1. MgIn3GeP5 [C2221], bands: hse06, direction: fastest, kelvin: 300, field: 100, length: 50: ensemble Monte Carlo (on r²SCAN's valleys corrected by HSE06) average electron velocity over the first 50 nm at 100 kV/cm 2.13 10⁷ cm/s, electron mobility parallel to the electric field (Monte Carlo) 2300 cm² V⁻¹ s⁻¹
2. ordered InAs0.2P0.8 [I-4, no. 82], bands: hse06, direction: fastest, kelvin: 300, field: 100, length: 50, height: 0.57: ensemble Monte Carlo (on r²SCAN's valleys corrected by HSE06, with an input set by hand) (remark: with an input chosen by hand) average electron velocity over the first 50 nm at 100 kV/cm 5.36 10⁷ cm/s, electron mobility parallel to the electric field (Monte Carlo) 6200 cm² V⁻¹ s⁻¹
3. In4GaP5 [I-4]: ensemble Monte Carlo (on r²SCAN's valleys corrected by HSE06) average electron velocity over the first 50 nm at 100 kV/cm 4.73 10⁷ cm/s, electron drift velocity vd at E = 100 kV/cm 0.93 10⁷ cm/s
4. Mg3Si2Te6 [R-3, no. 148], bands: hse06, direction: fastest, kelvin: 300, field: 100, length: 50: ensemble Monte Carlo (on r²SCAN's valleys corrected by HSE06) average electron velocity over the first 50 nm at 100 kV/cm 1.96 10⁷ cm/s, electron mobility parallel to the electric field (Monte Carlo) 360 cm² V⁻¹ s⁻¹
5. CdZn2Se3 [Cmc2_1, no. 36], bands: hse06, direction: fastest, kelvin: 300, field: 100, length: 50: ensemble Monte Carlo (on r²SCAN's valleys corrected by HSE06) average electron velocity over the first 50 nm at 100 kV/cm 3.62 10⁷ cm/s, electron mobility parallel to the electric field (Monte Carlo) 890 cm² V⁻¹ s⁻¹
6. Cd2GaAsS2 [Cmc2_1, no. 36], bands: hse06, direction: fastest, kelvin: 300, field: 100, length: 50, height: 1.34: ensemble Monte Carlo (on r²SCAN's valleys corrected by HSE06, with an input set by hand) (remark: with an input chosen by hand) average electron velocity over the first 50 nm at 100 kV/cm 3.79 10⁷ cm/s, electron mobility parallel to the electric field (Monte Carlo) 1400 cm² V⁻¹ s⁻¹
7. InGaSe3 [Cc, no. 9], bands: hse06, direction: fastest, kelvin: 300, field: 100, length: 50, alpha: 0.43: ensemble Monte Carlo (on r²SCAN's valleys corrected by HSE06, with an input set by hand) (remark: with an input chosen by hand) average electron velocity over the first 50 nm at 100 kV/cm 3.52 10⁷ cm/s, electron mobility parallel to the electric field (Monte Carlo) 650 cm² V⁻¹ s⁻¹
8. HgZn2Se3 [Cc, no. 9]: ensemble Monte Carlo (on r²SCAN's valleys corrected by HSE06) average electron velocity over the first 50 nm at 100 kV/cm 4.14 10⁷ cm/s, electron drift velocity vd at E = 100 kV/cm 0.71 10⁷ cm/s
9. AgGaGeSe4 [I-4, no. 82], bands: hse06, direction: fastest, kelvin: 300, field: 100, length: 50: ensemble Monte Carlo (on r²SCAN's valleys corrected by HSE06) average electron velocity over the first 50 nm at 100 kV/cm 1.68 10⁷ cm/s, electron mobility parallel to the electric field (Monte Carlo) 830 cm² V⁻¹ s⁻¹
10. Li3MgGeP3 [Cc], bands: hse06, direction: fastest, kelvin: 300, field: 100, length: 50: ensemble Monte Carlo (on r²SCAN's valleys corrected by HSE06) (remark: with couplings borrowed from higher states) average electron velocity over the first 50 nm at 100 kV/cm 1.62 10⁷ cm/s, electron mobility parallel to the electric field (Monte Carlo) 390 cm² V⁻¹ s⁻¹
11. 2H-SiC, bands: hse06, direction: fastest, kelvin: 300, field: 100, length: 50: ensemble Monte Carlo (on r²SCAN's valleys corrected by HSE06) (remark: with couplings borrowed from higher states) average electron velocity over the first 50 nm at 100 kV/cm 2.20 10⁷ cm/s, electron mobility parallel to the electric field (Monte Carlo) 4000 cm² V⁻¹ s⁻¹
12. BeIn6As4Se4 [F-43m], bands: hse06, direction: fastest, kelvin: 300, field: 100, length: 50: ensemble Monte Carlo (on r²SCAN's valleys corrected by HSE06) average electron velocity over the first 50 nm at 100 kV/cm 4.02 10⁷ cm/s, electron mobility parallel to the electric field (Monte Carlo) 1800 cm² V⁻¹ s⁻¹